LaYMn₂Fe₂P₄ in #21 by MACE-MPA-0 (machine-learned potential) → bulk modulus 129 GPa
TiNiSi₄ in #166 by PET-OMat-S (machine-learned potential) → bulk modulus 121 GPa
ordered TaMo₀.₅W₀.₅N₂ in #38 by PET-OMat-S (machine-learned potential) → bulk modulus 350 GPa
Mo₂RhNi in #47 by DFT (LDA) → bulk modulus 294 GPa
YSeCl in #216 by vdW-DF-C09 → bulk modulus 71 GPa
YGaAlN3 in P63mc by DFT-PBEsol → bulk modulus 149 GPa
Sn₆SSe₄Te in #156 by DFT-PBEsol → bulk modulus 55 GPa
CuAgGe₄P₆ in #8 by MACE-MPA-0 (machine-learned potential) → bulk modulus 70 GPa
ordered Cd₀.₅Zn₀.₅In₂O₄ in #160 by MACE-MPA-0 (machine-learned potential) → bulk modulus 131 GPa
ordered CuIn₀.₅Al₀.₅SeS in #1 by HISS → bulk modulus 71 GPa
ordered GaGeTe₀.₇₅S₀.₂₅ in #6 by r2SCAN+rVV10 → bulk modulus 33 GPa
NaScSeTe in R3m by PET-MAD-S 1.6+D3(BJ) (machine-learned potential) → bulk modulus 42 GPa